Simulation summary

PBEsol predicts that $\mathrm{Er_{Cd}}$ in stannite-type Cu$_2$CdSnS$_4$ (1 out of 4) has a theoretical HOMO-LUMO gap of 0.000 eV. HSE06 gives $\mathrm{Sn_{As}}$ (site 1 of 2) in monoclinic In$_7$N$_2$P$_3$As$_2$ in #8 (x_Sn = 16.7%) a theoretical HOMO-LUMO gap of 0.000 eV. HSE06 gives N substituting for O (2-fold site) in SrAl2Ge2O8 in P-3 (1 in 24) a theoretical HOMO-LUMO gap of 2.173 eV, a cell spin magnetic moment of 1 μB and a maximum local spin moment of 0.593 μB. HSE06 predicts that neutral $\mathrm{As_{i}}$ in monoclinic K$_2$PtAs$_2$ in #15 (supercell of 30 atoms) has a theoretical HOMO-LUMO gap of 0.506 eV, a cell spin magnetic moment of 1 μB and a maximum local spin moment of 0.164 μB. r2SCAN+D4 gives triclinic BiInSb$_2$Te$_6$ in #1 a theoretical HOMO-LUMO gap of 0.099 eV. DD-PBE0 predicts that orthorhombic ZnVO$_3$ in #63 has a theoretical HOMO-LUMO gap of 4.067 eV and a maximum local spin moment of 1.021 μB. CAM-B3LYP predicts that a Se(Br) center (2-fold site) in RbLaTl2Br6 in R3, #146 (with 16.7% selenium) has a theoretical HOMO-LUMO gap of 4.094 eV, a cell spin magnetic moment of 1 μB and a maximum local spin moment of 0.764 μB. Hartree-Fock gives Y substituting for Nb in ferroelectric LiNbO3 in R3c (1 in 8) a theoretical HOMO-LUMO gap of 12.13 eV. HLE16 predicts that HgCoC4N4Se4 in P1 has a theoretical HOMO-LUMO gap of 1.184 eV. PBEsol0 predicts that neutral $\mathrm{V_{O}}$ (site 2 of 4) in monoclinic ordered PbHf$_{0.5}$Ti$_{0.5}$O$_3$ in #8 (supercell of 30 atoms) has a theoretical HOMO-LUMO gap of 2.217 eV. r2SCAN+rVV10 predicts that $\mathrm{Re_{Ti}}$ in ramsdellite TiO$_2$ in #62 (1 out of 8) has a theoretical HOMO-LUMO gap of 0.866 eV. HSE06 predicts that Ge substituting for Sb (site 2 of 2) in Rb3KAg2Sb2 in Pm (1 in 8) has a theoretical HOMO-LUMO gap of 0.883 eV, a cell spin magnetic moment of 1 μB and a maximum local spin moment of 0.237 μB. AM05 gives As substituting for Se (next to 3 Zr) in SrZrSe3 in Pnma (1 in 24) a theoretical HOMO-LUMO gap of 0.000 eV. HSE06 predicts that neutral $\mathrm{Sn_{i}}$ in trigonal TiSnPt$_2$S$_8$ in #156 (supercell of 36 atoms) has a theoretical HOMO-LUMO gap of 0.000 eV. PBEsol gives Ag2CuPTe4 in I-4 a theoretical HOMO-LUMO gap of 0.000 eV. LC-ωPBE gives $\mathrm{Co_{Li}}$ in tetragonal LiCa$_2$NTe in #123 (1 out of 6) (remark: doubtful: the moment doesn't fit the electron count, so bands are partly filled on this k-mesh) a theoretical HOMO-LUMO gap of 0.000 eV, a cell spin magnetic moment of 2.25 μB and a maximum local spin moment of 2.053 μB. PBE0 gives $\mathrm{S_{Cl}}$ in monoclinic VH$_4$O$_2$Cl$_2$ in #12 (1 out of 10) (remark: not the ground state) a theoretical HOMO-LUMO gap of 2.016 eV, a cell spin magnetic moment of 14 μB and a maximum local spin moment of 2.416 μB. rVV10 predicts that Bi substituting for S (next to 3 Mo) in WMo3S4Te4 in P-6m2 (1 in 16) has a theoretical HOMO-LUMO gap of 0.000 eV. WC gives $\mathrm{Sb_{Sn}}$ (next to 6 Se) in monoclinic ordered Sn$_{0.4}$Ge$_{0.6}$S$_{0.2}$Se$_{0.8}$ in #8 (1 out of 6) a theoretical HOMO-LUMO gap of 0.000 eV. AM05 predicts that HgZnSeTe in P3m1 has a theoretical HOMO-LUMO gap of 0.000 eV. r2SCAN gives triclinic Pb$_4$O$_7$Br in #1 (middle pair) a theoretical HOMO-LUMO gap of 0.000 eV. PBEsol+D3(BJ) predicts that Cl substituting for Se in Ag2HgGeS2Se2 in Fmm2 (1 in 8) has a theoretical HOMO-LUMO gap of 0.000 eV. r2SCAN+rVV10 gives neutral $\mathrm{Li_{i}}$ in orthorhombic ordered WS$_{0.5}$Se$_{1.5}$ in #44 (supercell of 24 atoms) a theoretical HOMO-LUMO gap of 0.000 eV. DD-r2SCANH predicts that a neutral Mg vacancy (site 2 of 4) in Mg7ZnO8 in Pmmm (32-atom cell) has a theoretical HOMO-LUMO gap of 0.000 eV, a cell spin magnetic moment of 2 μB and a maximum local spin moment of 0.394 μB. LDA predicts that neutral $\mathrm{V_{In}}$ (site 2 of 4) in monoclinic ordered InP$_{0.5}$As$_{0.5}$ in #9 (supercell of 32 atoms) has a theoretical HOMO-LUMO gap of 0.000 eV. HSE06 predicts that $\mathrm{Hf_{Y}}$ in cubic YRhZn$_4$ in #216 (1 out of 4) has a theoretical HOMO-LUMO gap of 0.000 eV. LDA predicts that neutral $\mathrm{V_{Sn}}$ (site 1 of 2) in monoclinic SnGe$_5$ in #8 (supercell of 36 atoms) has a theoretical HOMO-LUMO gap of 0.000 eV. PBEsol gives S substituting for Se (site 3 of 3) in Cu3PSe4 in Pmn21 (1 in 16) a theoretical HOMO-LUMO gap of 0.049 eV. PBEsol predicts that $\mathrm{Pd_{Li}}$ in hexagonal LiBa$_2$AgP$_2$ in #187 (1 out of 4) has a theoretical HOMO-LUMO gap of 0.000 eV. PBEsol predicts that rhombohedral Ag$_3$CuF$_8$ in #166 has a theoretical HOMO-LUMO gap of 0.000 eV. PBE0 gives $\mathrm{Fe_{Mn}}$ in Ruddlesden-Popper Sr$_3$Mn$_2$O$_7$ (1 out of 8) (remark: not the ground state) a theoretical HOMO-LUMO gap of 0.000 eV, a cell spin magnetic moment of 25 μB and a maximum local spin moment of 3.523 μB. PBEsol gives a neutral S vacancy (site 2 of 6) in W3MoS6Te2 in P3m1 (36-atom cell) a theoretical HOMO-LUMO gap of 0.043 eV.